{"compound": "monoclinic HfO2", "space_group": "P21/c, monoclinic", "system": "scandium-tungsten pair (ScHf–WHf), charge state +1", "method": "r²SCAN", "remark": "such values missed their lab check, which had only other elements", "initial-state Hf 4f core-level binding energy shift relative to the pristine crystal for an atom 3.3 Å from the defect center [eV]": 0.36, "initial-state Hf 4f core-level binding-energy shift relative to the perfect crystal, averaged over 2 atoms 4.4 Å from the defect center [eV]": 0.08}